Calculations on the elementary step MoO(OH)Cl2* + H* → MoOCl2* + H2O* on Mo(110) with rev-vdW-DF2 (remark: the saddle is only one stage's, and another may be higher; DFT didn't follow the whole path; further bonds break past the saddle) yield a r(Mo···O) of the scissile bond in the transition structure of 3.00 Å, a transition-state O–H distance for the bond being formed of 0.98 Å, a ν_imag of the transition state (magnitude, slab frozen) of 68 cm-1, a net charge on the adsorbate at the saddle point (Bader partitioning) of -1.54 e and a zero-point energy contribution to the forward activation barrier of 0.10 eV.